Computed values

TiMoS2Se2 [P3m1] by DFT-r2SCAN → density of states within about 0.4 eV of the Fermi energy 0.200 states/eV per atom
theta-Ga2Cu, neutral Ga self-interstitial, 24-atom simulation cell by DFT-PBEsol → density of states within about 0.4 eV of the Fermi energy 0.263 states/eV per atom
Ag (silver) [Fm-3m], neutral N interstitial, 27-atom simulation cell by DFT (LDA) → density of states within about 0.4 eV of the Fermi energy 0.270 states/eV per atom
LaSr3Si8 [R32] by DFT-r2SCAN (remark: doubtful) → density of states within about 0.4 eV of the Fermi energy 0.329 states/eV per atom
face-centered cubic magnesium, Au at a substitutional site, 1 out of 27 by DFT-PBEsol → density of states within about 0.4 eV of the Fermi energy 0.467 states/eV per atom
dyscrasite (Ag3Sb) [Pmm2], Zn replacing Ag (site 3 of 3), Zn doping level: 16.7% by PBEsol+D3(BJ) → density of states within about 0.4 eV of the Fermi energy 0.304 states/eV per atom
Ag2Sr [Imma] by optB88-vdW → density of states within about 0.4 eV of the Fermi energy 0.391 states/eV per atom
Ti3NbCN3 [R3m], Mo substituting for Ti (site 1 of 3), 1 in 12 by DFT-r2SCAN → density of states within about 0.4 eV of the Fermi energy 0.342 states/eV per atom
Ta2ZrC3 [P-3m1] by DFT-PBE → density of states within about 0.4 eV of the Fermi energy 0.297 states/eV per atom
Nb5Se2S2 [C2/m] by DFT-PBEsol → density of states within about 0.4 eV of the Fermi energy 0.517 states/eV per atom
CuIrBeLi [F-43m], neutral Li-on-Be antisite, 32-atom simulation cell by DFT-r2SCAN → density of states within about 0.4 eV of the Fermi energy 0.273 states/eV per atom
Nb3TaC3 [R3m], neutral Ta vacancy, +1.5% biaxial strain in the (0001) plane of the ordered structure, 28-atom supercell by DFT-PBE → density of states within about 0.4 eV of the Fermi energy 0.514 states/eV per atom
PtSTe [P-3m1], Bi replacing Te, 1 out of 8 by rev-vdW-DF2 → density of states within about 0.4 eV of the Fermi energy 0.452 states/eV per atom
Sn2GeSi [P3m1], neutral Ge vacancy (next to 3 Si and 1 Sn), 32-atom cell by RPBE → density of states within about 0.4 eV of the Fermi energy 0.215 states/eV per atom
FeLiP [P4/nmm], Cu replacing Li, Cu doping level: 12.5% by DFT-PBEsol → density of states within about 0.4 eV of the Fermi energy 0.562 states/eV per atom
rock-salt HfC [Fm-3m], Si substituting for C, 1 in 27 by DFT-PBEsol → density of states within about 0.4 eV of the Fermi energy 0.152 states/eV per atom
Cu3Se2 [Cm] by DFT-PBE (remark: doubtful) → density of states within about 0.4 eV of the Fermi energy 0.574 states/eV per atom
WNbS4, two-dimensional crystal by DFT-PBE → density of states within about 0.4 eV of the Fermi energy 0.436 states/eV per atom
Pd (palladium) [Fm-3m], neutral H interstitial, 27-atom simulation cell by DFT-PBEsol (remark: doubtful) → density of states within about 0.4 eV of the Fermi energy 1.487 states/eV per atom
Ta6Ti [R-3] by vdW-DF-cx → density of states within about 0.4 eV of the Fermi energy 1.389 states/eV per atom
orthorhombic palladium diselenide [Pbca] by r²SCAN+rVV10 → density of states within about 0.4 eV of the Fermi energy 0.569 states/eV per atom
Ga2InBaNaP4 [P-42m] by DFT-PBE (remark: doubtful) → density of states within about 0.4 eV of the Fermi energy 0.124 states/eV per atom
Ti2CSn MAX phase by DFT-PBE → density of states within about 0.4 eV of the Fermi energy 0.478 states/eV per atom
TaTiC2 [R-3m] by DFT-PBEsol → density of states within about 0.4 eV of the Fermi energy 0.285 states/eV per atom
Ga3CuLa [I4mm], Ag replacing Cu, 1 out of 5 by DFT-PBEsol → density of states within about 0.4 eV of the Fermi energy 0.322 states/eV per atom
C15 Co2Ti [Fd-3m], neutral Ti-on-Co antisite, 24-atom simulation cell by DFT-PBEsol → density of states within about 0.4 eV of the Fermi energy 1.332 states/eV per atom
ordered Ti0.5Zr0.5N [P4/mmm], neutral O interstitial, 32-atom simulation cell by DFT-PBEsol → density of states within about 0.4 eV of the Fermi energy 0.396 states/eV per atom
W3NbS5Se3 [Cm] by GFN1-xTB (tight binding) → density of states within about 0.4 eV of the Fermi energy 0.301 states/eV per atom
Hf6CN5 [C2/m] by WC → density of states within about 0.4 eV of the Fermi energy 0.257 states/eV per atom
epsilon-nickel nitride by SCAN → density of states within about 0.4 eV of the Fermi energy 0.615 states/eV per atom
P (phosphorus) [Cmce], neutral lattice vacancy, 24-atom simulation cell by PBE+D3(BJ) → density of states within about 0.4 eV of the Fermi energy 0.155 states/eV per atom
ordered Mo3Ga0.5Al0.5 [Pm-3], Cd replacing Ga, 1 out of 4 by PW91 → density of states within about 0.4 eV of the Fermi energy 0.448 states/eV per atom